According to r²SCAN, the tin-fluorine pair (Sn_Si–F_i) in silicon (Si) (charge -1, C3v symmetry, atom: the defect's F, with 1 Si as neighbours) has an on-site IFC along the stiffest principal axis (rest of the lattice fixed) of 7.75 eV/Å², a second-largest eigenvalue of the single-atom Hessian (all other atoms frozen) of 4.35 eV/Å² and an on-site IFC (softest axis, other atoms fixed) of 4.25 eV/Å².
At the HSE06 level, the carbon-nitrogen pair (C_O–N_O) in baddeleyite-type hafnium oxide (charge 0, spin 1/2, on the O site with 4 Hf at a mean 2.20 Å and the O site with 3 Hf at a mean 2.08 Å, about C1 symmetry, nucleus: Hf with 6 O at 2.07 to 2.19 Å and 1 N at 2.35 Å, 2.99 Å from the atom with the most spin) (remark: this charge is never the stable one; the isotropic part lacks core polarization) shows a ¹⁷⁷Hf principal hyperfine coupling constant (smallest in magnitude) of 33.2 MHz, a principal component of A(¹⁷⁷Hf) with the second-largest magnitude of 33.7 MHz and a ¹⁷⁷Hf A-tensor eigenvalue of largest magnitude of 43.7 MHz.
At the HSE06 ΔSCF on r2SCAN+rVV10 geometries level, a surface N atom (bonded to H and Si, and to Mo of the adsorbate; donating an H bond to N; level with the adsorbate-free surface's top heavy atom) beside the adsorbed product of the step N-H* + Mo(NtBu)2(NMe2)2 → N-Mo(NtBu)2(NMe2)* + HNMe2 on β-Si3N4(0001) slab terminated by 6.0 NH2 and 6.0 NH per square nanometer of surface (surface concentration Γ = 0.67 nm⁻²) (remark: its lab check passed, but had no case like this; the product may have lower forms) shows a N 1s core-level binding energy (CLBE, from the surface's pre-adsorption vacuum level, aligned to one measured peak) of 400.88 eV and an E_B(N 1s) − E_B(substrate N 1s) of 0.45 eV.
At the PBEsol level, C interstitial in an Ru(0001)/amorphous HfO2/Ru(0001) stack (1.0 Å from the outermost electrode layer at interface 1, areal density 10.5×10¹³ cm⁻²) (remark: one site in one model) shows a change in the electrode's Bader electron count caused by the defect of -0.65 and a Bader effective charge of the C atom (negative = electrons gained) of -0.76 e.
At the HSE06 on r2SCAN geometries level, an O atom (bonded to 1 In and 3 Ga; to 1 In and 2 Ga without the defect; 2.07 Å from the defect) at an O vacancy holding one H (charge -1; as H on metal; the missing O was bonded to 3 Ga; nearest metals Ga at 2.1 Å, Ga at 2.2 Å, Ga at 2.3 Å, Ga at 3.1 Å and Ga at 3.7 Å) in amorphous In-Ga oxide (In:Ga = 1:5) (remark: such values missed their lab check; a learned potential made the glass; metals trap two of the electrons, and in HSE06 such forms are almost never as stable as charge +1; includes a lasting rearrangement of the glass; the sign means little, as η is near 1) shows a C_Q (e²qQ/h) of ¹⁷O of 1.98 MHz.
According to rev-vdW-DF2 on r2SCAN+rVV10 geometries, a single K atom on freestanding monolayer h-BN with a single B vacancy whose 3 rim atoms are exchanged for O (remark: not checked against measurements) has a barrier to cross the sheet from its landing position of 6.18 eV.
According to r²SCAN, an O atom (neighbours Ga at 1.86 Å (which has 4 O), Ga at 1.88 Å (4 O), In at 2.20 Å (5 O); 2.41 Å from the defect) at an O vacancy (charge +2; the missing O was bonded to 2 Ga and 1 Zn; nearest metals Ga at 1.6 Å, Zn at 1.9 Å, Zn at 2.5 Å, Ga at 2.8 Å and Zn at 3.1 Å) in InGaZnO4 (amorphous) (remark: such values missed their lab check; a learned potential made the glass; includes a lasting rearrangement of the glass) has a C_Q (e²qQ/h) of ¹⁷O of 6.05 MHz and an EFG asymmetry parameter η of 0.27.
According to harmonic transition-state theory on r2SCAN+rVV10//rev-vdW-DF2, the reaction Al(MeCp)I2* → AlI2* + (MeCp)* on Al/Sc-terminated Al3Sc(111) (remark: the same calculation in rev-vdW-DF2 missed its lab check on barriers) has a base-10 logarithm of the forward reaction rate constant in s⁻¹ at 200 °C of 10.7, a base-10 logarithm of the forward reaction rate constant in s⁻¹ at 300 °C of 11.0, a base-10 logarithm of the forward reaction rate constant in s⁻¹ at 400 °C of 11.2, a log10 k_b (s⁻¹ per site, unit coverages) at 300 °C of 8.4 and a log10 of the reactive uptake coefficient per gas-surface collision at T = 300 °C of 0.0.
At the r2SCAN+rVV10 level, polar o-Hf0.5Zr0.5O2 co-doped with cation-site La (6.25%) and anion-site F (3.12%) (cell and ions relaxed to zero stress, single Hf15Zr15La2O62F2 SQS cell, single-domain state, 1 along the long axis, 3 along P measured from the fluorite phase) (remark: not checked against measurements) shows an elastic constant C44 of 86 GPa, an elastic constant C55 of 82 GPa and an elastic constant C66 of 118 GPa.
At the harmonic transition-state theory on RPBE//rev-vdW-DF2 level, the reaction Zn(C2H5)F* → Zn(C2H5)* + F* on Rh(111) shows a base-10 logarithm of the forward reaction rate constant in s⁻¹ at 200 °C of 11.3, a base-10 logarithm of the forward reaction rate constant in s⁻¹ at 300 °C of 11.6, a base-10 logarithm of the forward reaction rate constant in s⁻¹ at 400 °C of 11.8, a log10 k_b (s⁻¹ per site, unit coverages) at 300 °C of 11.7 and a log10 of the reactive uptake coefficient per gas-surface collision at T = 300 °C of -1.9.
According to RPBE on r2SCAN geometries, vacancy-mediated zinc diffusion in tantalum carbide (TaC) (Fm-3m, #225) (substitutional on the C site, paired with a C vacancy, chemical potentials limited by the elemental phases or spontaneous vacancy formation, competing compounds neglected) (remark: the same calculation in r2SCAN missed its lab check; diffusion in real samples may be far faster) has a Q with thermal equilibrium vacancies (Ta-rich limit) of 2.86 eV and a Q with thermal equilibrium vacancies (C-rich limit) of 3.27 eV.
At the r²SCAN level, a-InTiO_x (In:Ti = 5:1) (remark: a learned potential made the glass; not checked against measurements) shows an average electron effective mass of 0.292 mₑ, an ε_∞ of 4.57 and a density of 6.37 g/cm³.
According to r2SCAN+rVV10//rev-vdW-DF2, solid Al(C3H9As)Br3 (C3H9As has SMILES C[As](C)C) (molecular crystal, SG P21/m, 2 f.u./primitive cell, hypothetical packing modeled on the Ga analog) (remark: the same calculation in rev-vdW-DF2 missed its lab check on differences between like compounds) has a sublimation energy excluding zero-point and thermal contributions of 104.6 kJ mol⁻¹ and a Δ_subH at 298 K of 100.1 kJ mol⁻¹.
At the r2SCAN+SOC level, orthorhombic cobalt diantimonide (r2SCAN-relaxed structure, c < a < b) shows a G/A (ballistic) across (001) of 0.440 ×10¹⁵ S/m², a G/A (ballistic) across (100) of 0.178 ×10¹⁵ S/m², a G/A (ballistic) across (010) of 0.185 ×10¹⁵ S/m², a G/A (ballistic) across (110) of 0.184 ×10¹⁵ S/m², a G/A (ballistic) across (101) of 0.389 ×10¹⁵ S/m² and a G/A (ballistic) across (011) of 0.393 ×10¹⁵ S/m².
At the r2SCAN ΔSCF on HSE06 geometries level, an O atom (bonded to 2 Al at 1.69 to 1.71 Å with an angle of 121°; 2.5 Å into the amorphous Al2O3 from the interface) in a stack of Al2O3 on (001)-oriented Si (remark: atoms' shifts narrowly missed their lab check; one small model of the interface) shows a ΔBE(O 1s) vs. the amorphous Al2O3 interior mean of -1.16 eV.
At the scalar-relativistic r2SCAN level, the In–Pt pair (neutral atoms, isolated) (lowest state found, a positive value means Pt is the positive end of the dipole) shows a dipole moment function μ(R) at R = 0.9 Å of 0.13 D, a dipole moment function μ(R) at R = 1 Å of 0.99 D, a dipole moment function μ(R) at R = 1.1 Å of 0.75 D, a dipole moment function μ(R) at R = 1.2 Å of 0.52 D, a dipole moment function μ(R) at R = 1.3 Å of 0.33 D and a dipole moment function μ(R) at R = 1.4 Å of -0.85 D.